Computed values

TiNi2Pt (P4/mmm) by DFT-PBEsol -> mean density of states in a window of roughly ±0.2 eV centred on E_F 0.331 states/eV per atom, Fermi velocity averaged over the Fermi surface 2.392 10⁵ m/s, VRH shear modulus G 119.7 GPa, modulus of elasticity (Hill average) 306.6 GPa, elastic constant C11 356.2 GPa, elastic constant C12 176.6 GPa
YZrPt2 (P4/mmm) by hybrid DFT (HSE06) -> mean density of states in a window of roughly ±0.2 eV centred on E_F 0.550 states/eV per atom, Fermi velocity averaged over the Fermi surface 6.278 10⁵ m/s
Sc3Pd2Al4 (P-6) by DFT (r2SCAN) -> mean density of states in a window of roughly ±0.2 eV centred on E_F 0.344 states/eV per atom
TiRuIr2 (P4/mmm) by DFT (r2SCAN) -> mean density of states in a window of roughly ±0.2 eV centred on E_F 1.006 states/eV per atom, Fermi velocity averaged over the Fermi surface 4.235 10⁵ m/s, VRH shear modulus G 155.3 GPa, modulus of elasticity (Hill average) 398.0 GPa, elastic constant C11 425.1 GPa, elastic constant C12 248.3 GPa
Ru2Co4Ag (R3m) by optPBE-vdW -> mean density of states in a window of roughly ±0.2 eV centred on E_F 1.351 states/eV per atom, spin polarization near the Fermi level -24.85 %, maximum atom-resolved spin moment 1.646 μB
2H-NbSe2 (P63/mmc), +2% uniaxial strain along [11-20], other dimensions held by HISS -> mean density of states in a window of roughly ±0.2 eV centred on E_F 0.773 states/eV per atom
HfNbSnS6 (R3) by hybrid DFT (HSE06) -> mean density of states in a window of roughly ±0.2 eV centred on E_F 0.165 states/eV per atom
Ta2W3Ge (Cmmm) by DFT (r2SCAN) -> mean density of states in a window of roughly ±0.2 eV centred on E_F 0.466 states/eV per atom
BiVAs2 (R3m) by hybrid DFT (HSE06) -> mean density of states in a window of roughly ±0.2 eV centred on E_F 0.602 states/eV per atom, Fermi velocity averaged over the Fermi surface 4.753 10⁵ m/s
Nb3Co2NiSi3 (P3m1), +1% uniaxial strain along [0001] by DFT-PBEsol -> mean density of states in a window of roughly ±0.2 eV centred on E_F 0.448 states/eV per atom, energy relative to the unstrained structure 0.578 meV/atom, uniaxial stress (+ tensile, − compressive) 1.705 GPa
Ti3Fe4Sn (P4/mmm), lattice fixed to that of Ti3Fe4Ga by DFT-PBEsol -> mean density of states in a window of roughly ±0.2 eV centred on E_F 0.378 states/eV per atom
CuPd4Se (C2/m) by DFT (r2SCAN) -> mean density of states in a window of roughly ±0.2 eV centred on E_F 0.561 states/eV per atom